Simulation summary

Ta2Nb4O15 in Cm by GGA-PBEsol => volume 12.7 Å³/atom
TiPtS4 in P-3m1, Ga substituting for Ti, 1 in 4 by PBE+D3(BJ) => density of states within about 0.4 eV of the Fermi level 0.182 states/eV per atom
GaAlAs2 in P3m1, (11-20) surface, 8.0 Å film by HSE => computed band gap 2.11 eV
Mg3ZnSe4 in P-43m by GGA-PBE => density 3.617 g/cm³, mean distance to the nearest neighbour 2.538 Å, lattice constant a 5.930 Å, mean distance from Zn to its 4 nearest neighbours 2.508 Å, mean distance from Mg to its 4 nearest neighbours 2.588 Å
antifluorite dipotassium selenide in Fm-3m, neutral interstitial Se (Se_i), simulation box of 24 atoms by GGA-PBEsol => computed widest gap near the Fermi level 1.348 eV, computed gap between filled and empty levels 1.348 eV
(10-10) CoNi2Si6 surface in P-3m1, 9.8 Å thick by GGA-PBEsol => work function 4.86 eV
Bi2GaAlSb4 in I-42m by GGA-PBEsol => density of states within about 0.4 eV of the Fermi level 0.378 states/eV per atom
(010) CoAgCu3 surface in Imm2, 5.5 Å thick by GGA-PBE (remark: doubtful) => density of states within about 0.2 eV of the Fermi level 0.925 states/eV per atom
Sb2SeTe2, As substituting for Te (6-fold site) in a sheet, 12.5% As by PBE+D3(BJ) (remark: doubtful) => work function 5.37 eV
(010) TiNbGe4 surface in Amm2, 7.4 Å thick by r²SCAN => density of states within about 0.2 eV of the Fermi level 0.459 states/eV per atom
Cd4S3Se in P3m1 by RPBE => computed widest gap near the Fermi level 1.049 eV, computed gap between filled and empty levels 1.049 eV
(11-20) CuPt-ordered InGaSb2 surface, 6.6 Å thick by DFT-LDA => surface energy 0.58 J/m2
Sn3GeSi8 in C2 by r²SCAN => mean electron mass 0.28 m_e
thallous oxide (Tl2O), freestanding sheet by DFT-LDA => ionization energy 4.94 eV
(010) GeSiN2O surface in Cc, 8.5 Å thick by GGA-PBEsol => surface energy 1.90 J/m2
CoCu in P-6m2, (11-20) surface, 6.2 Å film by GGA-PBE => computed band gap 0.00 eV
In5GaAlN7 in R3m, neutral N vacancy (site 4 of 7), 42-atom cell, from the pure elements by PET-MAD-S 1.6 (machine-learned potential) => defect formation energy 1.08 eV
HfSiO4 in Cmmm, P substituting for O (next to 1 Si), 25% P by GGA-PBE => net spin moment of the cell 0.925 μB, largest spin moment on one atom 0.361 μB
Ge4SSe3 in Pmc21, freestanding sheet, thickness of 2 layers by rev-vdW-DF2 (remark: doubtful) => ionization energy 4.83 eV
lead zirconate titanate 50/50 (Pb2ZrTiO6) in P4mm, Bi dopant on a Zr site (Bi_Zr), 1 out of 4 by GGA-PBE (remark: doubtful: it includes the strain energy of another functional's geometry) => substitution energy 8.37 eV
MgCd2ZnSe4 in I-4, Al substituting for Mg, 1 in 4 by PBE+D3(BJ) => computed widest gap near the Fermi level 0.991 eV, computed gap between filled and empty levels 0.000 eV
Ga4Al2Sb3N3 in Pm by PET-MAD-S 1.6 (machine-learned potential) => highest zone-centre vibration of the computed cell 730.7 cm⁻¹
tetragonal WSi2 in I4/mmm, (101) surface, 8.9 Å film by GGA-PBE => work function 5.15 eV; vs experiment: WSi2 (I4/mmm): work function = 4.7 eV (300 K)
(001) Co2Cu surface in P2/m, 12.1 Å thick by GGA-PBE => density of states within about 0.2 eV of the Fermi level 1.033 states/eV per atom, spin polarisation near the Fermi level -68.94 %, largest spin moment on one atom 1.739 μB